Calculations on antipolar orthorhombic (Pbca) HfO2 with N on 1.56% of the anion sites and H on 1.56% of the anion sites (Hf32O62NH supercell, zero stress) with DFT-LDA (remark: not checked against measurements) yield a shortest pseudocubic lattice parameter of 4.949 angstrom, an intermediate pseudocubic lattice parameter of 5.009 angstrom and a longest pseudocubic lattice parameter of 5.174 angstrom. With HSE, we obtain for a Ge–Ge defect pair (GeY–GeY) in cubic Y2O3 (lowest-energy structure taken separately for each charge) (remark: not checked against measurements) a V_rel (q = -2, EF = VBM) of 10.0 Å3, a trace of the relaxation volume tensor for q = -2, EF at the CBM of 0.8 Å3, a min. slope of formation energy vs. (001) biaxial tensile strain across orientational variants of the defect, q = -2, EF = VBM of -108 meV/%, a maximum dE_f/dε over defect orientations for biaxial tensile strain in the (001) plane, q = -2, EF at the VBM of -81 meV/%, a rate of change of the formation energy with uniaxial-stress tensile strain along [110], q = -2, Fermi energy at the valence band edge, lowest value over orientations of -89 meV/% and a maximum strain derivative of the defect formation energy over orientations, uniaxial tension along [110], charge state -2, Fermi level at the VBM of 24 meV/%. With RPBE//rev-vdW-DF2, we obtain for the reaction CH2NCHCH* → CHCHN* + CH2* on Al-terminated Ni2Al3(10-11) an activation barrier relative to the adsorbed reactant of 1.28 eV. With PBEsol ΔSCF on r2SCAN+rVV10 geometries, we obtain for an N atom (bonded to 2 C and Hf, and to Si of the surface) of intact adsorbed Hf(NMe2)4 on dimerized (100) surface of Si0.5Ge0.5 with (2×1) periodicity and one chlorine atom adsorbed on each dimer atom (0.82 nm⁻² coverage) (remark: not checked against measurements; one random arrangement of the alloy; at best metastable, as a reacted form is lower) a N 1s ΔBE (ref.: N bound to 2 C and 1 Hf in gaseous Hf[N(CH3)2]4) of 1.57 eV. With r²SCAN, we obtain for a Ga atom (bonded to 5 O; 3.05 Å from the defect) at interstitial H (charge -1; as a hydroxyl; nearest metals Ga at 2.4 Å, Ga at 2.6 Å, Ga at 2.8 Å, Ga at 2.9 Å and Ga at 3.1 Å) in amorphous Ga-Zn oxide (Ga:Zn = 2:1) (remark: such values missed their lab check; a learned potential made the glass; metals trap two of the electrons) a ⁷¹Ga quadrupole coupling C_Q (eQV_zz/h) of 18.3 MHz and a quadrupolar asymmetry of 0.40. Calculations on Rh on Nb's site in ferroelectric LiNbO3 in R3c with DD-RSH-CAM (remark: less sure for a partly filled d or f shell) yield an ε(+/-) − Ev of 2.64 eV, an Ec − ε(+/-) of 3.56 eV, an ε(-/2-) − Ev of 2.77 eV and an Ec − ε(-/2-) of 3.43 eV. With collision-limit rate theory on ωB97M-V//ωB97X-D3(BJ), we obtain for the gas-phase protolysis Cu(P(CH3)3)(acac) + HCOOH → Cu(P(CH3)3)(HCOO) + Hacac (Hacac: acetylacetone (enol), acac: acetylacetonate) (remark: this method missed its lab check on rates; no saddle was found, and the real rate may be far lower) an upper bound on log10(reaction probability per collision) at 100 °C (high-pressure limit) of -0.3, an upper bound on log10(reaction probability per collision) at 200 °C (high-pressure limit) of -0.2, an upper bound on log10(reaction probability per collision) at 300 °C (high-pressure limit) of -0.2 and an upper bound on log10(reaction probability per collision) at 400 °C (high-pressure limit) of -0.1. With r2SCAN+rVV10, we obtain for AlN in the NaCl (B1) structure containing 4.17% beryllium and 4.17% titanium on the metal sites (σ = 0, single SQS configuration, Al44Be2Ti2N48) an Al effective coordination number of 6.0, a mean bond length around Al of 2.017 angstrom, a Ti effective coordination number of 5.8, a mean bond length around Ti of 2.033 angstrom, a Be effective coordination number of 3.3 and a mean bond length around Be of 1.800 angstrom. With ωB97M-V//r2SCAN+rVV10, we obtain for the reaction CaBr* + F* + HBr(g) → CaBr2* + HF(g) at a top Ca atom (originally bonded to 7 F) on (111) CaF2 surface (surface area of 1.52 nm² per cell) (remark: not checked against measurements; a state may be metastable) a ligand uptake energy (negative = exothermic) of -0.15 eV. Calculations on Al(dmap)(CH3)2 adsorbed on Al/Ni-terminated NiAl(110) precovered with 2.4 dmap per nm² (1.64 nm² cell, dmap: 1-dimethylamino-2-propoxide) with optB88-vdW//rev-vdW-DF2 (remark: the same calculation in rev-vdW-DF2 missed its lab check on clean surfaces; the layer has a lower arrangement that the search missed; it binds differently on the clean surface) yield a ΔΔE_ads vs. clean surface (positive = weaker binding) of 0.81 eV. Calculations on a Zn atom (bonded to 4 O; 2.60 Å from the defect) at interstitial H (charge -1; as a hydroxyl; nearest metals Zn at 2.3 Å, Zn at 2.5 Å, Zn at 2.5 Å, Zn at 2.6 Å and Ga at 2.9 Å) in amorphous indium gallium zinc oxide with an atomic ratio of In:Ga:Zn = 1:1:4 with r²SCAN (remark: not checked against measurements; a learned potential made the glass; it may ionize in a larger cell; metals trap two of the electrons, and in HSE06 such forms are almost never as stable as charge +1; includes a lasting rearrangement of the glass; without the cell's charged background, about 0.2 eV higher per unit of positive charge; with the core hole its sign may differ) yield an initial-state Zn 1s core-level binding energy shift relative to the Zn average in the defect-free film of 0.36 eV and a defect-induced initial-state shift in the Zn 1s binding energy of the same atom of 0.09 eV. Calculations on a C–Hf defect pair (CSi–HfSi) in α-quartz SiO2 (charge +1, spin 1/2, about C1 symmetry, nucleus: Si with 4 O at 1.61 to 1.62 Å, 3.94 Å from the atom with the most spin) with HSE (remark: the isotropic part lacks core polarization) yield a weakest principal silicon-29 hyperfine coupling of 0.61 MHz, an intermediate-magnitude principal value of the ²⁹Si hyperfine tensor of 1.28 MHz and a silicon-29 hyperfine interaction along the principal axis of strongest coupling of 1.36 MHz. Calculations on adsorbed CH3C(CH2)OH on the Al/Cu-terminated (001) facet of the η2 phase of CuAl (lattice parameters a > c > b) with detailed balance with unit sticking on rev-vdW-DF2 (remark: this method missed its lab check on binding energies) yield a log10 of the desorption rate constant in s⁻¹ at 200 °C of 0.3, a log10 of the desorption rate constant in s⁻¹ at 300 °C of 3.4 and a log10 of the desorption rate constant in s⁻¹ at 400 °C of 5.6. Calculations on W diffusion via vacancies in ruthenium silicide RuSi in No. 221 (on the Ru sublattice, in a pair with one Ru vacancy) with PBEsol on r2SCAN geometries (remark: the same calculation in r2SCAN missed its lab check; may not be converged with the cell's size) yield an activation energy for diffusion with a frozen-in vacancy concentration of 3.75 eV. With HSE, we obtain for indium substituting for hafnium near the interface of amorphous HfO2 on amorphous In2O3 (7-coordinated site (all O) in amorphous HfO2, 5.4 Å away from interface 1) (remark: one site in one model; includes a wider rearrangement of the stack; involves a charge at which the stack's own anions bond to each other; this method missed its lab check) a defect effective U parameter centered on charge state 0 of -0.78 eV. With r2SCAN+rVV10, we obtain for antipolar orthorhombic (Pbca) ZrO2 co-doped with 6.25 cat.% La and 3.12 cat.% Mo (σ = 0, single SQS configuration, Zr29La2MoO64) (remark: not checked against measurements) a relative energy (polar Pca2_1 phase = 0) of -13.5 meV per formula unit.